Simulation summary

crystal  symmetry  method  result
Ni₉FeV₂  No. 123  r²SCAN  real dielectric function ε1(633 nm) -7.1; absorptive part ε2 of the complex permittivity for 633 nm light 46
BiAg₃Te₃  No. 148  r2SCAN+rVV10  bulk modulus B 39 GPa
NpMnBa₂S₆  No. 12  r²SCAN  Mn local moment 3.87 μ_B; Np local moment 2.20 μ_B
PdBa₂  No. 58  r²SCAN  interband part of Im ε(ω) at a photon energy of 3 eV 6.0; interband part of Im ε(ω) at a photon energy of 5 eV 2.1
TaKSe₃  No. 186  r2SCAN+rVV10  reflectance dip wavelength 400 nm; reflectance at the dip 18 %
Cu₄Ni  No. 166  r²SCAN  cell volume per atom 11 A^3/atom
Y₅Lu₁₁O₂₄  No. 1  r²SCAN  first-order pressure coefficient of the electronic gap 15.2 meV/GPa; theoretical change in band gap per unit volumetric strain -2.41 eV; theoretical volume deformation potential of the minimum direct band gap -2.41 eV; B 159 GPa
Bi₄Ag₃CaSr₂  No. 115  r2SCAN+rVV10  avg. Bader charge (Sr) 1.45 e; avg. Bader charge (Ca) 1.34 e; avg. Bader charge (Ag) -0.37 e; avg. Bader charge (Bi) -0.78 e
Sc6GaSe3S2  C2/m  r²SCAN  ħω_p 3.55 eV; √⟨v_F²⟩ 4.37 ×10⁵ m/s; ρ0λ product 18.5 ×10⁻¹⁶ Ω m²; minimum plasma energy ħω_p 2.60 eV; max. plasma freq. 3.94 eV; product of resistivity and electron mean free path along the most favourable axis 14.5 ×10⁻¹⁶ Ω m²
Ga₄CuNi₃Ca₂  No. 115  r²SCAN  zz component of the Ca electric-field-gradient tensor in its principal axis system 0.61 ×10²¹ V/m²; ηQ(Ca) 0.48; magnitude of the Ca quadrupole coupling constant 0.606 MHz; position of the highest-frequency peak in the calcium NQR spectrum 0.127 MHz; zz component of the Cu electric-field-gradient tensor in its principal axis system 4.60 ×10²¹ V/m²; ηQ(Cu) 0.00
GaMg₄Sr  No. 63  r²SCAN  avg. Bader charge (Sr) 1.24 e; avg. Bader charge (Mg) 0.51 e; avg. Bader charge (Ga) -3.27 e
CdPt₅Ge  No. 123  r²SCAN  reflectance dip wavelength 670 nm; reflectance at the dip 60 %
La8Co2Ni  Cm  r²SCAN  theoretical energy gap 0.0 eV
BiSn₃Y₈Te₄  No. 166  r2SCAN+rVV10  avg. Bader charge (Y) 1.69 e; avg. Bader charge (Sn) -2.00 e; avg. Bader charge (Bi) -1.73 e; avg. Bader charge (Te) -1.45 e
SnTl₂S₃  No. 12  r2SCAN+rVV10  average atomic basin volume of thallium from Bader analysis 28.9 Å3; average atomic basin volume of tin from Bader analysis 18.1 Å3; average atomic basin volume of sulfur from Bader analysis 29.0 Å3
MgSeO₄  No. 82  HSE06  theoretical minimum direct energy gap 6.30 eV; theoretical band gap with SOC 6.28 eV